DFT results

The Sr_Hf-v_O complex in baddeleyite-type HfO2 (charge -1, spin 1/2, on the O site with 3 Hf at a mean 2.08 Å, about C1 symmetry, nucleus: Hf with 7 O at 2.03 to 2.25 Å, 3.52 Å from the atom with the most spin) was studied in PBEsol on HSE06 geometries (remark: hardly checked against measurements for such a metal; the orbital term is left out, and may be large; the isotropic part lacks core polarization), where its ¹⁷⁷Hf Fermi contact hyperfine interaction equals 19.1 MHz and its ¹⁷⁷Hf anisotropic hyperfine parameter b (A∥ = a + 2b) equals 0.72 MHz.